Simulation summary

- gaseous GeBrI⁺, doublet, cation of: bromoiodogermylene: ωB97X-D3(BJ) Hirshfeld charge on the Ge atom 0.57 e, Hirshfeld charge on the Br atom 0.15 e, Hirshfeld charge on the I atom 0.29 e, Hirshfeld spin population on the Ge atom 0.47, Hirshfeld spin population on the Br atom 0.20, Hirshfeld spin population on the I atom 0.32
- gaseous GeH2(CF3), name: dihydrido(trifluoromethyl)germanium: ωB97X-D3(BJ) Hirshfeld charge on the Ge atom 0.25 e, Hirshfeld charge on each H atom -0.04 e, Hirshfeld charge on the trifluoromethyl ligand -0.17 e, Hirshfeld spin population on the Ge atom 0.81, Hirshfeld spin population on each H atom 0.05, Hirshfeld spin population on the trifluoromethyl ligand 0.09
- gaseous GeF4(NMe3)⁻, doublet, anion of: tetrafluoro(trimethylamine)germanium: ωB97X-D3(BJ) Hirshfeld charge on the Ge atom 0.34 e, least positive Hirshfeld charge on one F atom -0.34 e, most positive Hirshfeld charge on one F atom -0.30 e, Hirshfeld charge on the trimethylamine ligand -0.02 e, Hirshfeld spin population on the Ge atom 0.56, lowest Hirshfeld spin population on one F atom 0.02
- gaseous GeMe3(dmae), name: (2-dimethylaminoethoxy)trimethylgermane: ωB97X-D3(BJ) Hirshfeld charge on the Ge atom 0.46 e, Hirshfeld charge on each methyl ligand -0.10 e, Hirshfeld charge on the 2-dimethylaminoethoxo ligand -0.18 e
- gaseous GeCl2(OEt)⁻, singlet, anion of: dichloro(ethoxo)germanium: ωB97X-D3(BJ) Hirshfeld charge on the Ge atom 0.11 e, Hirshfeld charge on each Cl atom -0.37 e, Hirshfeld charge on the ethoxo ligand -0.37 e
- gaseous GeH2(iBu)⁻, singlet, anion of: dihydrido(isobutyl)germanium: ωB97X-D3(BJ) Hirshfeld charge on the Ge atom -0.31 e, Hirshfeld charge on each lone H on the central Ge -0.16 e, Hirshfeld charge on the isobutyl ligand -0.37 e
- gaseous GeCl4, name: germanium tetrachloride: ωB97X-D3(BJ) Hirshfeld charge on the Ge atom 0.42 e, Hirshfeld charge on each Cl atom -0.10 e
- gaseous GeH3⁺, singlet, cation of: germyl radical: ωB97X-D3(BJ) Hirshfeld charge on the Ge atom 0.86 e, Hirshfeld charge on each H atom 0.05 e
- gaseous GeCl3(OPh)⁺, doublet, cation of: trichloro(phenoxy)germane: ωB97X-D3(BJ) Hirshfeld charge on the Ge atom 0.52 e, least positive Hirshfeld charge on one Cl atom -0.04 e, most positive Hirshfeld charge on one Cl atom -0.02 e, Hirshfeld charge on the phenoxo ligand 0.59 e, Hirshfeld spin population on the Ge atom 0.01, Hirshfeld spin population on each Cl atom 0.00
- gaseous GeMeCl3⁻, doublet, anion of: trichloro(methyl)germane: ωB97X-D3(BJ) Hirshfeld charge on the Ge atom 0.22 e, Hirshfeld charge on the methyl ligand -0.17 e, least positive Hirshfeld charge on one Cl atom -0.39 e, most positive Hirshfeld charge on one Cl atom -0.28 e, Hirshfeld spin population on the Ge atom 0.47, Hirshfeld spin population on the methyl ligand 0.07
- gaseous GeH2(iBu)⁺, singlet, cation of: dihydrido(isobutyl)germanium: ωB97X-D3(BJ) Hirshfeld charge on the Ge atom 0.63 e, Hirshfeld charge on each lone H on the central Ge 0.01 e, Hirshfeld charge on the isobutyl ligand 0.35 e
- gaseous GeH2(OMe), name: dihydrido(methoxo)germanium: ωB97X-D3(BJ) Hirshfeld charge on the Ge atom 0.29 e, least positive Hirshfeld charge on one lone H on the central Ge -0.06 e, most positive Hirshfeld charge on one lone H on the central Ge -0.05 e, Hirshfeld charge on the methoxo ligand -0.19 e, Hirshfeld spin population on the Ge atom 0.72, lowest Hirshfeld spin population on one lone H on the central Ge 0.07
- gaseous GeH2(PH3), name: dihydrido(phosphine)germanium: ωB97X-D3(BJ) Hirshfeld charge on the Ge atom -0.06 e, Hirshfeld charge on each lone H on the central Ge -0.10 e, Hirshfeld charge on the phosphine ligand 0.27 e
- gaseous GeMe2F, name: fluorodimethylgermanium: ωB97X-D3(BJ) Hirshfeld charge on the Ge atom 0.38 e, Hirshfeld charge on each methyl ligand -0.06 e, Hirshfeld charge on the F atom -0.27 e, Hirshfeld spin population on the Ge atom 0.70, Hirshfeld spin population on each methyl ligand 0.12, Hirshfeld spin population on the F atom 0.06
- gaseous GeMe(NH2)⁺, doublet, cation of: amido(methyl)germanium: ωB97X-D3(BJ) Hirshfeld charge on the Ge atom 0.72 e, Hirshfeld charge on the methyl ligand 0.17 e, Hirshfeld charge on the amido ligand 0.11 e, Hirshfeld spin population on the Ge atom 0.69, Hirshfeld spin population on the methyl ligand 0.24, Hirshfeld spin population on the amido ligand 0.07
- gaseous GeH2Cl⁺, singlet, cation of: chlorogermyl radical: ωB97X-D3(BJ) Hirshfeld charge on the Ge atom 0.79 e, Hirshfeld charge on each H atom 0.06 e, Hirshfeld charge on the Cl atom 0.09 e
- gaseous GeF2Cl2, name: dichlorodifluorogermane: ωB97X-D3(BJ) Hirshfeld charge on the Ge atom 0.58 e, Hirshfeld charge on each F atom -0.21 e, Hirshfeld charge on each Cl atom -0.08 e
- gaseous Ge(OAc)2⁻, doublet, rearranged, anion of: bis(acetato)germanium: ωB97X-D3(BJ) Hirshfeld charge on the Ge atom -0.01 e, Hirshfeld spin population on the Ge atom 0.82
- gaseous GeFBr⁻, doublet, anion of: bromofluorogermylene: ωB97X-D3(BJ) Hirshfeld charge on the Ge atom -0.21 e, Hirshfeld charge on the F atom -0.35 e, Hirshfeld charge on the Br atom -0.43 e, Hirshfeld spin population on the Ge atom 0.87, Hirshfeld spin population on the F atom 0.06, Hirshfeld spin population on the Br atom 0.07
- gaseous Ge(NCO)4, name: tetrakis(isocyanato)germane: ωB97X-D3(BJ) Hirshfeld charge on the Ge atom 0.70 e, Hirshfeld charge on each isocyanato ligand -0.17 e
- gaseous GeHMeCl2, name: dichloro(methyl)germane: ωB97X-D3(BJ) Hirshfeld charge on the Ge atom 0.40 e, Hirshfeld charge on the lone H on the central Ge -0.04 e, Hirshfeld charge on the methyl ligand -0.03 e, Hirshfeld charge on each Cl atom -0.17 e
- gaseous GeCl3(NEt2)⁻, doublet, anion of: trichloro(diethylamino)germane: ωB97X-D3(BJ) Hirshfeld charge on the Ge atom 0.29 e, least positive Hirshfeld charge on one Cl atom -0.34 e, most positive Hirshfeld charge on one Cl atom -0.29 e, Hirshfeld charge on the diethylamido ligand -0.33 e, Hirshfeld spin population on the Ge atom 0.44, lowest Hirshfeld spin population on one Cl atom 0.09
- gaseous Ge(OMe)2⁺, doublet, rearranged, cation of: dimethoxogermanium: ωB97X-D3(BJ) Hirshfeld charge on the Ge atom 0.70 e, Hirshfeld spin population on the Ge atom 0.03
- gaseous GeHI3⁻, doublet, anion of: triiodogermane: ωB97X-D3(BJ) Hirshfeld charge on the Ge atom 0.07 e, Hirshfeld charge on the H atom -0.09 e, Hirshfeld charge on each I atom -0.33 e, Hirshfeld spin population on the Ge atom 0.30, Hirshfeld spin population on the H atom 0.03, Hirshfeld spin population on each I atom 0.22
- gaseous GeH(CF3)⁻, doublet, anion of: hydrido(trifluoromethyl)germanium: ωB97X-D3(BJ) Hirshfeld charge on the Ge atom -0.40 e, Hirshfeld charge on the H atom -0.16 e, Hirshfeld charge on the trifluoromethyl ligand -0.44 e, Hirshfeld spin population on the Ge atom 0.87, Hirshfeld spin population on the H atom 0.03, Hirshfeld spin population on the trifluoromethyl ligand 0.10
- gaseous GeF(OH)3⁺, doublet, cation of: fluorotrihydroxygermane: ωB97X-D3(BJ) Hirshfeld charge on the Ge atom 0.84 e, Hirshfeld charge on the F atom -0.15 e, least positive Hirshfeld charge on one hydroxo ligand -0.01 e, most positive Hirshfeld charge on one hydroxo ligand 0.16 e, Hirshfeld spin population on the Ge atom 0.00, Hirshfeld spin population on the F atom 0.00
- gaseous GeH2(NMe3)⁻, doublet, in loosely held pieces, anion of: dihydrido(trimethylamine)germanium: ωB97X-D3(BJ) Hirshfeld charge on the Ge atom -0.56 e, Hirshfeld spin population on the Ge atom 0.91
- gaseous GeF3Cl, name: chlorotrifluorogermane: ωB97X-D3(BJ) Hirshfeld charge on the Ge atom 0.67 e, Hirshfeld charge on each F atom -0.20 e, Hirshfeld charge on the Cl atom -0.06 e
- gaseous GeCl3(OMe), name: trichloro(methoxy)germane: ωB97X-D3(BJ) Hirshfeld charge on the Ge atom 0.49 e, least positive Hirshfeld charge on one Cl atom -0.12 e, most positive Hirshfeld charge on one Cl atom -0.10 e, Hirshfeld charge on the methoxo ligand -0.15 e
- gaseous GeMe3F, name: fluorotrimethylgermane: ωB97X-D3(BJ) Hirshfeld charge on the Ge atom 0.48 e, Hirshfeld charge on each methyl ligand -0.07 e, Hirshfeld charge on the F atom -0.28 e
- gaseous GeCl3(NHMe)⁻, doublet, anion of: trichloro(methylamino)germane: ωB97X-D3(BJ) Hirshfeld charge on the Ge atom 0.26 e, least positive Hirshfeld charge on one Cl atom -0.37 e, most positive Hirshfeld charge on one Cl atom -0.29 e, Hirshfeld charge on the methylamido ligand -0.25 e, Hirshfeld spin population on the Ge atom 0.47, lowest Hirshfeld spin population on one Cl atom 0.09
- gaseous GeCl2(NMe3)⁺, doublet, cation of: dichloro(trimethylamine)germanium: ωB97X-D3(BJ) Hirshfeld charge on the Ge atom 0.48 e, Hirshfeld charge on each Cl atom -0.03 e, Hirshfeld charge on the trimethylamine ligand 0.58 e, Hirshfeld spin population on the Ge atom 0.60, Hirshfeld spin population on each Cl atom 0.14, Hirshfeld spin population on the trimethylamine ligand 0.12